Calculated properties

calcium dichloride (Fm-3m) / PBE0@PBE / computed minimum direct band gap: 7.175 eV; vs measured: CaCl2 (Pnnm): band gap = 10.5 eV (single crystal, XPS and quantum yield)
ordered InP0.25As0.5Sb0.25 (Pmm2) / PBEsol / maximum first-shell In–neighbour separation r_max: 2.801 Å